Calculated properties

Calculations on Al(CH3CH(CH2)CH3)3 adsorbed on Al-terminated RuAl(100) precovered with 1.2 chd per nm² (1.61 nm² cell, chd: 1,3-cyclohexadiene) with RPBE//rev-vdW-DF2 (remark: the same calculation in rev-vdW-DF2 missed its lab check on clean surfaces) yield an adsorption energy (negative if bound) of 0.62 eV.
With r2SCAN+rVV10//rev-vdW-DF2, we obtain for scission of surface-bound Si(CH3)3(OH) into surface-bound Si(CH3)3 and OH on W(110) (remark: the same calculation in rev-vdW-DF2 missed its lab check) an activation barrier from the adsorbed reactant of 0.57 eV and an energy of the transition state relative to the gas-phase reactant of -0.67 eV.
With optB88-vdW//rev-vdW-DF2, we obtain for C2H5 on acac-precovered Mo(110) (2.3 acac/nm²) (1.75 nm² cell, acac: acetylacetonate) (remark: the same calculation in rev-vdW-DF2 missed its lab check on clean surfaces; the layer has a lower arrangement that the search missed) a formation energy (against CH4(g) and H2(g)) of 0.87 eV.
With GGA-PBEsol, we obtain for an anatase TiO2 supercell of 16 formula units containing 1 substitutional Zn (Ti site) and 1 interstitial Zn (most stable configuration found, fully relaxed, Pm symmetry, ideal anatase axes, a ≤ b) (remark: the same calculation in r2SCAN+rVV10 missed its lab check; functionals give different space groups; the cell is polar, so this may be a frozen ferroelectric's response) a soft-mode frequency along a of 47 cm-1, a soft-mode frequency along b of 63 cm-1, a soft-mode frequency along c of 312 cm-1, a soft-mode share of the ionic permittivity along a of 0.43, a soft-mode share of the ionic permittivity along b of 0.13 and a soft-mode share of the ionic permittivity along c of 0.23.
With rev-vdW-DF2, we obtain for the reaction CCHC* → CHC* + C* on Rh(111) precovered with 6.0 N per nm² (1.01 nm² cell) (remark: the layer has a lower arrangement that the search missed) a C-C distance in the transition state (breaking bond) of 2.38 Å, a magnitude of the transition state's imaginary frequency (rigid slab) of 102 cm-1, a net Bader charge on the adsorbate in the transition state of -0.56 e and a zero-point correction to the forward barrier of -0.10 eV.
Calculations on the oxidative attack of H2O2 on the Ge–Se bond of the GeH2(OH)–SeGeH3 cluster model of GeSe in water (3 further explicit waters, etchant at 1 mol/L, a second alternative to the lowest path found, multistep oxidation) with ωB97M-V/C-PCM//B3LYP-D4 (remark: this method missed its lab check; probably too high, as this functional overestimates saddles with a long O-O bond) yield a Gibbs energy barrier at 25 °C (largest rise from the reactants or any minimum reached first) of 150.1 kJ/mol.
With HSE06 on r2SCAN geometries, we obtain for an O atom (bonded to 1 Ga and 2 Zn; 2.91 Å from the defect) at an O vacancy with one H 2.3 Å away (charge -1; as H on metal; the missing O was bonded to 2 Ga and 1 Zn; the metals nearest to the vacant site are Zn at 1.2 Å, Ga at 1.7 Å, Ga at 2.5 Å, Ga at 3.0 Å and Ga at 3.1 Å) in a-GaZnO (Ga:Zn = 2:1) (remark: such values missed their lab check; a learned potential made the glass; metals trap two of the electrons) a quadrupole coupling C_Q of ¹⁷O of 4.62 MHz.
Calculations on Se on Si's site in diamond cubic Si (Fd-3m) (neutral, 1e20 defects/cm³) with HSE06 (partly with r2SCAN force constants) + T-matrix and Boltzmann transport (remark: the same calculation in r2SCAN missed its lab check; rough, as its electronic state depends on the k-points; the force constants are rough) yield a lattice thermal conductivity at 200 K of 98.5 W/(m K), a lattice thermal conductivity at 400 K of 56.0 W/(m K) and a lattice thermal conductivity at 600 K of 40.4 W/(m K).